Simulation summary

| formula | space group | system | functional | remark | result |
|---|---|---|---|---|---|
| polar orthorhombic (Pca21) ZrO<sub>2</sub> with Mg on 6.25% of the cation sites and Ta on 12.5% of the cation sites | - | zero stress, one Zr<sub>26</sub>Ta<sub>4</sub>Mg<sub>2</sub>O<sub>64</sub> SQS supercell, coherent switching, oxygen moving across the cation planes, Pbcm pathway | r²SCAN+rVV10 | not checked against measurements | switching barrier 137.6 meV per formula unit; energy of the reversed state relative to the start, with the dopants left in place 4.4 meV per formula unit; spontaneous polarization (half the charge switched along c) 69.2 μC/cm² |
| Mo | Im-3m, #229 | interstitial-interstitial B–N complex, 108-site cell, d(B–N) = 3.66 Å, 1 host neighbor in common, CN(B–Mo) = 6, CN(N–Mo) = 6 | RPBE on rescaled r²SCAN geometries | not checked against measurements; the interaction reaches far, so further shells and periodic images may matter | binding energy (positive if they attract) 0.392 eV |
| α-quartz SiO2 | P3221 | Mg on Si's site next to interstitial Na, charge 0, spin 1/2, about C1 symmetry, nucleus: O with 2 Si at 1.62 Å, 4.82 Å from the atom with the most spin | PBEsol on HSE06 geometries | - | isotropic ¹⁷O hyperfine coupling a -9.34 MHz; axial ¹⁷O hyperfine coupling b (A∥ = a + 2b) -3.39 MHz; quadrupole coupling eQVzz/h of ¹⁷O -4.96 MHz; net spin on the atom (in its Voronoi cell) 0.021 electrons |
| amorphous In-Zn oxide (In:Zn = 1:3) | - | O atom (bonded to 4 Zn; 3.89 Å from the defect) at an O vacancy holding two H (charge +2; as one H on metal and a hydroxyl; the missing O was bonded to 1 In and 3 Zn; nearest metals In at 1.9 Å, Zn at 2.2 Å, Zn at 2.2 Å, Zn at 2.3 Å and In at 3.3 Å) | LAK on r²SCAN geometries | such values missed their lab check; a learned potential made the glass | quadrupole coupling C_Q of ¹⁷O 3.31 MHz |
| atomic H adsorbed on Ru(0001) precovered with 12.6 Si per nm² | - | 1.59 nm² cell | optB88-vdW//rev-vdW-DF2 | the same calculation in rev-vdW-DF2 missed its lab check on clean surfaces; an adsorbed state may be short-lived; the layer has a lower arrangement that the search missed; the search may have missed a lower arrangement of the layer | formation energy (against H2(g)) -0.56 eV |
| bare Cu(111) | - | reaction Br* + H* → HBr (ligand's removal by adsorbed hydrogen; following HBr → Br* + H*), 0.88 nm² cell | r²SCAN+rVV10 | not checked against measurements | reaction energy (to the separated products) 1.99 eV |
| Sn on B's site beside O on N's site in free-standing monolayer h-BN | - | - | r²SCAN+rVV10 | depends on the cell's size; not checked against measurements | formation energy when neutral (from α-Sn, O2 gas, α-B and N2 gas) 2.19 eV |
| electron-impact ion-pair formation from gas-phase Rh(SiH<sub>3</sub>)(CO)<sub>3</sub> producing Rh(CO)<sub>3</sub>⁻ and SiH<sub>3</sub>⁺ | - | - | CCSD(T)//ωB97X-D3(BJ) | not checked against measurements | thermochemical threshold energy at 0 K 8.63 eV |
| InGaZnO<sub>4</sub> with an amorphous structure | - | H atom (neighbours Zn at 1.65 Å (which has 3 O), Ga at 1.73 Å (3 O); nearest O at 2.48 and 2.84 Å) at an O vacancy holding one H (charge 0; as H on metal; the missing O was bonded to 2 Ga and 1 Zn; nearest metals Ga at 1.7 Å, Ga at 1.8 Å, Zn at 2.0 Å, Zn at 3.8 Å and In at 3.8 Å) | LAK on r²SCAN geometries | not checked against measurements; a learned potential made the glass; it may ionize in a larger cell; this form is never the stable one in HSE06 | isotropic ¹H hyperfine coupling 237 MHz; principal ¹H hyperfine value (smallest in size) 234 MHz; principal ¹H hyperfine value (middle in size) 236 MHz; principal ¹H hyperfine value (largest in size) 242 MHz |
| m-HfO<sub>2</sub> | - | Sn<sub>Hf</sub>-Nb<sub>Hf</sub> complex, charge 0, spin 1/2, about C1 symmetry, nucleus: Nb with 7 O at 1.98 to 2.27 Å, part of the defect and with the most spin | PBEsol on HSE06 geometries | transition-metal guests' couplings missed their lab check; much of the isotropic part may be the PAW potential's error; the PAW potential put a test molecule's isotropic part far off; the orbital term is left out, and may be large | isotropic ⁹³Nb hyperfine coupling a -126 MHz |
| Si<sub>4</sub>O<sub>5</sub>N<sub>2</sub> on (001)-oriented Si | - | Si atom (bonded to 1 H at 1.50 Å, 1 O at 1.64 Å and 2 Si at 2.36 to 2.39 Å; 3.1 Å from the defect's centre; 1.0 Å into the Si from the interface) at a regular Si-Si bond with added 2 H (charge 0; 1.0 Å into the Si from the interface) in a stack | PBEsol ΔSCF on HSE06 geometries | atoms' shifts narrowly missed their lab check; one small model of the interface; a bond of the stack has broken; the frozen core made Si's shifts 12% too large in test molecules | core-level Si 2p binding-energy shift (relative to the same atom without the defect) -0.13 eV; initial-state part of the Si 2p shift (relative to the same atom without the defect) -0.33 eV; final-state (screening) part of the Si 2p shift (relative to the same atom without the defect) 0.20 eV |
| HCOOH* → HCO* + OH* elementary step on iridium (111) with 3.1 acac ligands per square nanometre | - | 1.61 nm² cell, acac: acetylacetonate | harmonic transition-state theory on optB88-vdW//rev-vdW-DF2 | the same calculation in rev-vdW-DF2 missed its lab check on clean surfaces' barriers; the layer has a lower arrangement that the search missed; counts from the reactant's rearranged layer; the top may be too high, as its layer is in a higher form than the reactant's; the search may have missed a lower arrangement of the layer; any barrier to entering the layer is left out | log10 of the reaction probability per collision from the gas (300 °C, if the layer doesn't block it) -7.5 |
| ordered Sc<sub>0.125</sub>Al<sub>0.875</sub>N | Cm, #8 | Br<sub>N</sub>, ordered compound, not a random alloy, Wyckoff site 2a, 4 × Al at d<sub>avg</sub> = 1.94 Å | HSE | - | highest stable charge 2 e |
| amorphous Ga-Zn oxide (Ga:Zn = 1:5) | - | Zn atom (with a share of the trapped electrons; neighbours O at 1.94, 2.02 and 2.06 Å; nearest metal Zn at 2.38 Å; 2.4 Å from the defect) at interstitial H (charge -1; as a hydroxyl; nearest metals Zn at 2.3 Å, Zn at 2.3 Å, Zn at 2.4 Å, Zn at 2.4 Å and Zn at 2.5 Å) | LAK on r²SCAN geometries | such values missed their lab check; a learned potential made the glass; it may ionize in a larger cell; metals trap two of the electrons, and in HSE06 such forms are almost never as stable as charge +1; includes a lasting rearrangement of the glass | quadrupole coupling C_Q of ⁶⁷Zn -16.5 MHz; field-gradient asymmetry η 0.75 |
| 2H-MoTe2 | P63/mmc | La on Mo's site | r²SCAN+rVV10 with HSE06 band edges | a charge may not be stable; this method missed its lab check | lowest stable charge -3 e |
| polar orthorhombic (Pca21) HfO<sub>2</sub> with Ca on 6.25% of the cation sites and W on 6.25% of the cation sites | - | σ = 0, Hf<sub>28</sub>Ca<sub>2</sub>W<sub>2</sub>O<sub>64</sub> SQS (one configuration), monodomain, direction 1 = longest axis, direction 3 = +P defined from the fluorite structure | HSE | not checked against measurements | elastic constant C44 90 GPa; elastic constant C55 78 GPa; elastic constant C66 119 GPa |